amorphous Si3N4 with 4.3×10¹⁴ cm⁻² NH2 and 4.3×10¹⁴ cm⁻² NH, reaction [C2H3O2]* + Ru(cymene)(chd) → [C2H3O2]Ru(cymene)* + chd (Ru(cymene)(chd) = (1,3-cyclohexadiene)(p-cymene)ruthenium) at a full inhibitor layer of acetic acid (bound by AcOH + NH2* → C2H3O2* + NH3; 4.3 per nm²), less one molecule per cell,, 1.16 nm² cell, gas at 10 Pa by transition-state theory on HSE06-D3(BJ)//r²SCAN+rVV10 (remark: not checked against measurements; from a constrained structure, not a true saddle; its edge-sharing tetrahedra may be unusually reactive; one patch of a glass that a learned potential made; the slab has a lower form; the true top may be higher; with estimated vibrations) -> log10 of the rate constant of the reaction from the adsorbed state in s⁻¹ (250 °C) -17.6
vacuum-separated ZrO2 (110) slab containing 8 cation layers and constructed from the monoclinic structure (space group P21/c), in-plane lattice relaxed, with areas as cut, bare by r²SCAN+rVV10 (remark: not checked against measurements; the k-mesh can miss a band edge) -> ionisation energy (mean of both faces) 6.20 eV, electron affinity (mean of both faces) 1.94 eV, theoretical band gap (counting any surface states) 4.25 eV
a-HfO2 slab with 6.7 surface OH per nm², reaction MoCl5 → MoCl4* + Cl* at a full inhibitor layer of ethanol (bound by EtOH + OH* → C2H5O* + H2O; 5.9 per nm²), 1.19 nm² cell by r²SCAN+rVV10 (remark: not checked against measurements; a product has no bond to the surface, and might desorb; a surface atom is drawn up, over an unknown barrier; one patch of a glass that a learned potential made) -> reaction energy (from the separated reactants to the adsorbed products) -1.29 eV
TiN (Fm-3m), Al substituting for Ti at the cation-centred (111) coherent twin boundary by PBEsol on r²SCAN geometries (remark: not checked against measurements) -> segregation energy (on the site nearest the fault plane, negative if bound) 1.073 eV, segregation energy (on the lowest site near the fault, negative if bound) -0.110 eV
adsorbed CO on Si-terminated CoSi2(111) carrying 2.7 pre-adsorbed Co per nm², 1.12 nm² cell by r²SCAN+rVV10//rev-vdW-DF2 (remark: the same calculation in rev-vdW-DF2 missed its lab check on clean surfaces; may include the slab's own magnetism; the program warned about an electronic state) -> adsorption energy (negative if bound) -1.98 eV, change in adsorption energy from the clean surface (positive if weaker) -0.23 eV
low-density a-InGaZnO4 (ρ = 5.24 g/cm³), O atom (bonded to 1 In and 2 Ga at 1.84 to 2.10 Å), defect-free, quenched sample 7 by r²SCAN with semicore states (remark: such values missed their lab check; a learned potential made the glass) -> quadrupole coupling C_Q of ¹⁷O 4.82 MHz
the reaction Ru(PhEt)* → Ru* + PhEt* on Ru(0001), PhEt: ethylbenzene by rev-vdW-DF2 (remark: this method missed its lab check; DFT didn't follow the whole path) -> activation barrier from the adsorbed reactant 0.77 eV
reaction TaCpN* → TaN* + (Cp)* on N-terminated ε-TaN(10-11) by harmonic transition-state theory on optB88-vdW//rev-vdW-DF2 (remark: the same calculation in rev-vdW-DF2 missed its lab check on barriers) -> log10 of the forward rate constant in s⁻¹ (200 °C) -13.1, log10 of the forward rate constant in s⁻¹ (300 °C) -8.8, log10 of the forward rate constant in s⁻¹ (400 °C) -5.7, log10 of the backward rate constant in s⁻¹ (300 °C, per site at unit coverages) -2.2
a 4-atom Ta cluster on Cu(111), unreacted with the surface by r²SCAN+rVV10 (remark: this method missed its lab check) -> energy of the heaped or upright form less the flat-lying form 0.66 eV
SiH2(NMe2)2 adsorbed on Ir(111), with a quarter layer of O in fcc hollows (2×2), coverage 0.98 per nm², intact by r²SCAN+rVV10 (remark: at best metastable, as a reacted form is lower in r2SCAN+rVV10) -> deformation energy of the surface 0.07 eV, deformation energy of the adsorbate 0.60 eV, interaction energy of the deformed adsorbate and surface -2.49 eV, nonlocal dispersion term of the adsorption energy -0.72 eV
Hf0.5Zr0.5O2:Nb,N (P21/c monoclinic) with 12.5% cation-site Nb and 6.25% anion-site N, stress-free, one quasi-random Hf14Zr14Nb4O60N4 cell by DFT (PBEsol) (remark: not checked against measurements) -> energy relative to the polar Pca21 phase -67.8 meV per formula unit
[1-100](11-24) symmetric tilt GB (tilt axis, then GB plane) in hcp Os by DFT (r2SCAN) (remark: this method missed its lab check) -> grain boundary energy 2.412 J/m², excess volume per area 0.36 Å
NiAl (Pm-3m), Ti substituting for Al by RPBE + defect scattering theory (remark: not checked against measurements) -> residual resistivity in the dilute limit 6.32 μΩ cm per at.%
W (110), bare, inhibitor layer of 1-hexyne (bound by BuCCH → C6H9* + ½ H2), 1.48 nm² cell by RPBE//r²SCAN+rVV10 (remark: r2SCAN+rVV10 missed its lab check on layers' densities and losses; the full layer's count is a toss-up) -> reaction energy per added molecule (from 4.7 to 5.4 per nm²) -0.21 eV, reaction energy per added molecule (from 5.4 to 6.1 per nm²) 0.69 eV
gaseous MoO3⁻, doublet, anion of: molybdenum trioxide by ωB97X-D3(BJ) -> zero-point energy 0.226 eV
methylated amorphous SiO2 (a model of SiOCH), with 2.8 Si-CH3 and 1.4 OH per nm², reaction [C2H3O2]* + Ru(dmbd)(CO)3 → [C2H3O2]Ru(dmbd)(CO)2* + CO (Ru(dmbd)(CO)3 = tricarbonyl(2,3-dimethylbutadiene)ruthenium) at a full inhibitor layer of acetic acid (bound by AcOH + OH* → C2H3O2* + H2O; 0.7 per nm²), 1.45 nm² cell, gas at 10 Pa by transition-state theory on HSE06-D3(BJ)//r²SCAN+rVV10 (remark: not checked against measurements; from a constrained structure, not a true saddle; one patch of a glass that a learned potential made; the slab may have a lower form; with estimated vibrations) -> log10 of the net rate per site in s⁻¹, ignoring competing reactions (150 °C) -18.6, log10 of the net rate per site in s⁻¹, ignoring competing reactions (250 °C) -15.6, log10 of the net rate per site in s⁻¹, ignoring competing reactions (350 °C) -13.5